- Te (P3121), (0001)-oriented surface, 8.0 Å film: DFT (r2SCAN) surface energy 0.57 J/m2
- LuPd3 (Pm-3m), neutral V_Lu center, 32-atom cell: DFT (r2SCAN) (remark: doubtful) density of states within about 0.4 eV of the Fermi level 0.641 states/eV per atom